- CaSm2FeS5 (I4/mcm), (112) surface: r²SCAN surface energy 0.50 J/m2